Simulation summary

1. rutile TiO2 with 4 La for Ti and 2 O vacancies in 8 formula units, lowest arrangement found, stress-free, space group Cc, the ideal rutile cell's axes a ≤ b: LDA (remark: the same calculation in PBEsol on the r2SCAN+rVV10 structure missed its lab check; the rutile cell is probably only metastable; the rutile cell is partly reconstructed) electronic contribution to the permittivity along a 4.97, high-frequency dielectric constant along b 4.97, c-axis electronic dielectric constant 5.24
2. perovskite SrTiO3, (110) film clamped to the lattice of SrVO3, space group Imm2, pseudocubic axes a ≤ b: PBEsol (remark: the same calculation in PBEsol on the r2SCAN+rVV10 structure missed its lab check) electronic contribution to the permittivity along a 6.26, high-frequency dielectric constant along b 6.27, c-axis electronic dielectric constant 6.30
3. 4-formula-unit SrTiO$_3$ perovskite supercell with 1 Ba substituted for Sr, (001) film clamped to the lattice of LaNiO3, space group Cmm2, pseudocubic axes a ≤ b: PBEsol on r2SCAN+rVV10 geometries (remark: this method missed its lab check; for one orientation of the dopants) electronic contribution to the permittivity along a 6.18, high-frequency dielectric constant along b 6.12, c-axis electronic dielectric constant 5.33
4. perovskite SrTiO$_3$:La,Al (3 La_Sr + 3 Al_Ti per 8 f.u.), single SQS, zero stress, space group P1, pseudocubic axes with a ≤ b ≤ c: LDA (remark: the same calculation in PBEsol on the r2SCAN+rVV10 structure missed its lab check) electronic contribution to the permittivity along a 5.51, high-frequency dielectric constant along b 5.59, c-axis electronic dielectric constant 5.49
5. anatase TiO$_2$ supercell of 16 formula units with 1 Ti replaced by Al and 1 Li added interstitially, minimum-energy configuration among those examined, symmetry C2, at zero applied stress, ideal anatase axes ordered a ≤ b: PBEsol (remark: the same calculation in PBEsol on the r2SCAN+rVV10 structure missed its lab check) electronic contribution to the permittivity along a 6.54, high-frequency dielectric constant along b 6.54, c-axis electronic dielectric constant 6.01
6. rutile TiO$_2$ with 2 In_Ti and 1 V_O per 12-f.u. cell, most favorable arrangement found, cell and ions relaxed, space group Pm, axes referred to ideal rutile, a ≤ b: PBEsol on r2SCAN+rVV10 geometries (remark: this method missed its lab check; the rutile cell can't hold a distortion that may lower it) electronic contribution to the permittivity along a 6.14, high-frequency dielectric constant along b 6.14, c-axis electronic dielectric constant 6.87
7. perovskite CaTiO$_3$:La,Ga (1 La_Ca + 1 Ga_Ti per 8 f.u.), single SQS, zero stress, space group P1, pseudocubic axes with a ≤ b ≤ c: PBEsol on r2SCAN+rVV10 geometries (remark: this method missed its lab check) electronic contribution to the permittivity along a 5.96, high-frequency dielectric constant along b 5.95, c-axis electronic dielectric constant 5.97
8. TiO$_2$:Sn (rutile, 1 Sn_Ti in 8 f.u.), P1 phase, epitaxially strained in the (101) plane to match MoO$_2$, axes of the ideal rutile parent cell: LDA (remark: the same calculation in PBEsol on the r2SCAN+rVV10 structure missed its lab check; for one orientation of the dopants) electronic contribution to the permittivity along a 6.19, high-frequency dielectric constant along b 6.42, c-axis electronic dielectric constant 7.93
9. anatase TiO$_2$ co-doped with 4 Ga and 4 Ta on Ti sites per 8 formula units, lowest in energy of the arrangements tried, relaxed to σ$_{ij}$ = 0, P2/c space group, indexed on the ideal anatase cell with a ≤ b: PBEsol (remark: the same calculation in PBEsol on the r2SCAN+rVV10 structure missed its lab check) electronic contribution to the permittivity along a 4.47, high-frequency dielectric constant along b 4.47, c-axis electronic dielectric constant 4.51
10. TiO$_2$:La,Sb (rutile, 1 La_Ti + 1 Sb_Ti in 8 f.u.), minimum-energy configuration among those examined, no residual stress, sp. gr. C2, rutile parent-cell axes (a ≤ b): PBEsol (remark: the same calculation in PBEsol on the r2SCAN+rVV10 structure missed its lab check; the rutile cell is partly reconstructed; functionals give different forms of the rutile cell) electronic contribution to the permittivity along a 5.61, high-frequency dielectric constant along b 5.61, c-axis electronic dielectric constant 6.24
11. rock-salt MgO, (111) film at -1% biaxial strain, space group R-3m, pseudocubic axes a ≤ b ≤ c: PBEsol on r2SCAN+rVV10 geometries (remark: this method missed its lab check) electronic contribution to the permittivity along a 3.13, high-frequency dielectric constant along b 3.13, c-axis electronic dielectric constant 3.13
12. anatase TiO2 with 1 Zn for Ti and 1 O vacancy in 8 formula units, lowest arrangement found, stress-free, space group Cm, the ideal anatase cell's axes a ≤ b: PBEsol (remark: the same calculation in PBEsol on the r2SCAN+rVV10 structure missed its lab check) electronic contribution to the permittivity along a 6.17, high-frequency dielectric constant along b 5.31, c-axis electronic dielectric constant 5.64
13. anatase-type TiO$_2$ with Ge occupying 3 of the Ti sites in 8 formula units, P2, one SQS, σ$_{ij}$ = 0, ideal anatase frame with a ≤ b: PBEsol on r2SCAN+rVV10 geometries (remark: this method missed its lab check) electronic contribution to the permittivity along a 5.64, high-frequency dielectric constant along b 5.64, c-axis electronic dielectric constant 5.58
14. Ruddlesden-Popper Ba3Ti2O7, stress-free, space group Fmm2, the ideal Ruddlesden-Popper cell's axes a ≤ b: PBEsol (remark: the same calculation in PBEsol on the r2SCAN+rVV10 structure missed its lab check) electronic contribution to the permittivity along a 5.53, high-frequency dielectric constant along b 5.53, c-axis electronic dielectric constant 5.42
15. rutile (001) TiO$_2$/HfO$_2$ SL, alternating blocks of 5 and 1 cation planes, no applied stress, C2/m, directions indexed on the ideal rutile cell, taking a ≤ b: PBEsol on r2SCAN+rVV10 geometries (remark: this method missed its lab check; the rutile cell can't hold a distortion that may lower it) electronic contribution to the permittivity along a 6.72, high-frequency dielectric constant along b 6.72, c-axis electronic dielectric constant 7.90
16. NaCl-type MgO–BeO superlattice with (111) orientation, 4 and 2 cation planes in turn, stress-free, space group Cm, pseudocubic axes a ≤ b ≤ c: PBEsol (remark: the same calculation in PBEsol on the r2SCAN+rVV10 structure missed its lab check; the rock-salt cell is partly reconstructed; functionals give different space groups) electronic contribution to the permittivity along a 3.19, high-frequency dielectric constant along b 3.19, c-axis electronic dielectric constant 3.19